1. amorphous multicomponent oxide with In, Ga and Zn cations in a mole ratio of 2:1:2, O atom (of those within 4 Å) whose 1s level changes most at an O vacancy (charge +2): HSE06 ΔSCF on r²SCAN geometries (remark: not checked against measurements; a learned potential made the glass; without the cell's charged background, about 0.2 eV higher per unit of positive charge; some sites include a lasting rearrangement of the glass) ΔE_B(O 1s) relative to the O average in the defect-free film (mean of 16 sites) 0.28 eV, E_b(O 1s, lowest of 16 sites) − E_b(O 1s, defect-free film mean) -0.76 eV, O 1s core-level binding energy shift relative to the O average in the defect-free film (maximum over 16 sites) 0.92 eV
2. gas-phase dissociation HfH(NMe2) → Hf(NMe2) + H: B2GP-PLYP-D3(BJ)//ωB97X-D3(BJ) (remark: not checked against measurements; the spin-orbit correction may lower a closed shell slightly too much) bond dissociation energy at 0 K 2.84 eV
3. amorphous InGaZnO4, O atom (bonded to 1 Ga and 3 Zn; 2.71 Å from the defect) at an O vacancy (charge 0; the missing O was bonded to 1 In, 1 Ga and 2 Zn; nearest metals Ga at 1.5 Å, Zn at 1.7 Å, In at 2.3 Å, Zn at 2.6 Å and Zn at 3.3 Å): r²SCAN (remark: such values missed their lab check; a learned potential made the glass) C_Q (e²qQ/h) of ¹⁷O -2.19 MHz, electric-field-gradient (EFG) asymmetry η 0.81
4. Sn in place of one Co atom 0.7 Å below the Si-terminated CoSi2(111) surface, Sn relaxes off the site: r²SCAN+rVV10 on rescaled rev-vdW-DF2 geometries (remark: the same calculation in rev-vdW-DF2 missed its lab check on pure metals; the thin clean slab is slightly more stable with its upper planes slid) substitution energy (Sn taken from solid α-Sn, Co returned to ferromagnetic solid Co) 1.23 eV
5. the gas-phase silylation RhCp(CO)2 + SiH4 → Rh(SiH3)(CO)2 + CpH: transition-state theory with Eckart tunneling on PW6B95-D3(BJ)//ωB97X-D3(BJ) (remark: not checked against measurements; a lower saddle may exist) log10 of the high-pressure-limit rate constant (cm³ molecule⁻¹ s⁻¹) at 100 °C -32.6, log10 of the high-pressure-limit rate constant (cm³ molecule⁻¹ s⁻¹) at 200 °C -28.5, log10 of the high-pressure-limit rate constant (cm³ molecule⁻¹ s⁻¹) at 300 °C -25.9, log10 of the high-pressure-limit rate constant (cm³ molecule⁻¹ s⁻¹) at 400 °C -24.0
6. BN (boron nitride) (F-43m, no. 216), interstitial Na atom: HSE (remark: the carriers may be the host's own; a lower state may be missing; the host's gap may be too narrow; this method missed its lab check) transition level ε(+1/0) measured from the VBM 4.76 eV, donor ionization energy (+1/0) 1.03 eV
7. Cu (copper) (Fm-3m, no. 225), Al randomly substituted for Cu, 5.8 per 100 lattice sites: r²SCAN on PBEsol geometries rough proportion of the projected density of states (PDOS) at the Fermi energy due to copper 98 %, rough proportion of the projected density of states (PDOS) at the Fermi energy due to aluminum 2 %
8. Ru(0001) (clean surface), O atom (in CO; bonded to C; one of 2 alike) of the adsorbed product of the step Co(C5H5)(CO)* → Co(C5H5)* + CO* (earlier: CoCp(CO)2 dissociates at its bond to CO), coverage 0.99 per nm²: PBEsol ΔSCF on r²SCAN+rVV10 geometries (remark: not checked against measurements; not fully relaxed in its magnetic state; may be in another magnetic state; the product may have lower forms) core-level O 1s binding-energy shift (relative to O bonded to C in gaseous CoCp(CO)2, after adding the adsorbate-free surface's work function) -2.11 eV
9. InI3 adsorbed on α-cristobalite SiO2(101) with 4.9 single silanols per nm², coverage 0.61 per nm², intact: r²SCAN+rVV10 adsorbate net charge from Bader analysis 0.01 e, adsorption-induced vacuum level shift 0.28 eV
10. In-site-doped InAs (F-43m) with 5.6×10²⁰ Sn atoms per cm³ (3.12% of that sublattice), periodic array of neutral dopants, at the undoped r2SCAN+rVV10 lattice, no spin-orbit coupling: HSE06 on r²SCAN geometries (remark: this method missed its lab check) calculated change in E_g with doping (host-like valence edge to host-like conduction edge) -0.077 eV
11. V_O in amorphous In-Ga-O (In:Ga = 1:5 at. ratio), 180-atom sample no. 1: r²SCAN (remark: a learned potential made the glass; not checked against measurements) ⟨E⟩ over all locally relaxed O sites minus E of the most stable configuration found, charge state +2 1.95 eV, energy standard deviation over every O site, q = +2, local relaxation only 0.89 eV
12. Mo (molybdenum) (Im-3m, no. 229), step running along the [010] direction on the (100) facet, unreconstructed, one layer high, from the vicinal (501) surface with terraces 7.8 Å wide, mean over the Mo atoms with 13 neighbours within 3.25 Å: GGA-PBEsol outward displacement from the bulk position normal to the vicinal surface 0.04 angstrom, average bond length change relative to bulk -0.6 %, centre of gravity of the occupied d states referenced to the Fermi energy -2.83 eV
13. SiF3CH3/W(110) adsorption system: detailed balance with unit sticking on rev-vdW-DF2 (remark: this method missed its lab check on binding energies) log10 k_des (s⁻¹) at 200 °C 12.7, log10 k_des (s⁻¹) at 300 °C 13.0, log10 k_des (s⁻¹) at 400 °C 13.3
14. vacuum-separated HfO2 (110) slab containing 8 cation planes and constructed from the tetragonal structure (space group P42/nmc), indexed on a 3.6 × 3.6 × 5.2 Å cell, bare: PBEsol on r²SCAN+rVV10 geometries (remark: not checked against measurements; it may have no barrier to the lower form; only metastable) specific surface energy (mean of both faces) 1.80 J m⁻², E_rel (reference: bulk monoclinic P21/c) 499.7 meV per cation, abs(E_vac(top face) − E_vac(bottom face)) 0.01 eV
15. the gas-phase dissociative ionization e⁻ + NbO(OH)3 → NbO(OH)2⁺ + OH + 2 e⁻: r²SCAN-D4//ωB97X-D3(BJ) (remark: not checked against measurements) thermodynamic energy threshold E_thr at 0 K 12.64 eV
16. 4H-carborundum (P6_3mc, no. 186), N-for-C substitution adjacent to an interstitial F atom, 4H polytype, charge +1, spin 1/2, on the quasi-cubic site of C, about Cs symmetry, nucleus: C with 4 Si at 1.87 to 1.91 Å, 2.55 Å from the atom with the most spin, mean of 2 alike: DD-PBE0 on HSE06 geometries (remark: this charge is never the stable one) isotropic HFCC for ¹³C 23.1 MHz, axial component b of the carbon-13 hyperfine tensor (A∥ = a + 2b) 8.46 MHz, Voronoi spin population of the atom 0.075 electrons
17. Si (elemental silicon) (Fd-3m, no. 227), Sn substituting for Si at an undissociated screw dislocation, Burgers vector 1/2⟨110⟩, line along ⟨110⟩, core structure: glide set, reconstructed with a double period, one defect per 15.4 Å of line: r²SCAN (remark: this method missed its lab check) dislocation binding energy of the defect with charge 0, positive if attractive 0.31 eV
18. reaction Ni(Me-amd)* → Ni(CH3NC(CH3)NCH2)* + H* on Ni(111), Me-amd: N,N'-dimethylacetamidinate: RPBE//rev-vdW-DF2 (remark: this method puts whole depositions too far uphill) energy of reaction with all species adsorbed separately -0.23 eV
19. saddle point of the gas-phase WCl5 + Si(OCH3)(OSiH3)3 → W(CH3O)Cl4 + SiCl(OSiH3)3 reaction, doublet path; second reactant: a molecular model of a methoxy group; surface modeled: silica: ωB97X-D3(BJ) interatomic distance R(W-Cl) of the cleaving bond 2.45 angstrom, breaking-bond W-Cl MBO 0.60, interatomic distance R(Si-O) of the cleaving bond 1.87 angstrom, breaking-bond Si-O MBO 0.62, W···O separation in the nascent bond 2.02 angstrom, MBO of the forming W–O bond 0.62
20. a-Al2O3 (7.2 OH/nm²), reaction O-H* + Ru(EtCp)2 → O-Ru(EtCp)* + EtCpH (Ru(EtCp)2 = bis(ethylcyclopentadienyl)ruthenium) at a full inhibitor layer of acetic acid (bound by AcOH + OH* → C2H3O2* + H2O; 5.4 per nm²), 1.11 nm² cell: rev-vdW-DF2//r²SCAN+rVV10 (remark: not checked against measurements; from a constrained structure, not a true saddle; one patch of a glass that a learned potential made; the reference layer relaxed to a lower form; the slab has a lower form) TS energy relative to separated reactants 5.47 eV, E_TS(inhibited) − E_TS(uninhibited), each at its best site 4.53 eV
21. the reaction Al(CH3CH(CH2)CH3)3* + TiBr4* → Al(CH3CH(CH2)CH3)3Br* + TiBr3* on Al-terminated γ-TiAl(110): RPBE//rev-vdW-DF2 (remark: this method puts whole depositions too far uphill; may include the slab's own magnetism) energy of reaction with all species adsorbed separately -0.29 eV
22. fcc Ir Σ3 (44-5)/(-2-27) [1-10] asymmetric tilt grain boundary: r²SCAN largest interstitial site radius, taken to the nearest atomic centre rather than the atom's surface 2.13 angstrom
23. an isolated pair of neutral N and Xe atoms, lowest electronic state found, classical scattering by the repulsive part of the potential, N striking Xe at rest, by laboratory energy: scalar-relativistic r²SCAN (remark: not checked against measurements) S_n at 111 eV 61.7 eV Å², S_n at 332 eV 107 eV Å², S_n at 1107 eV 168 eV Å², S_n at 3320 eV 224 eV Å²
24. gas-phase reaction ZnMe2(NMe3) → ZnMe2 + NMe3: ωB97M(2)//PBE0-D3(BJ) (remark: not checked against measurements) bond dissociation enthalpy, ΔH_298 41.5 kJ mol⁻¹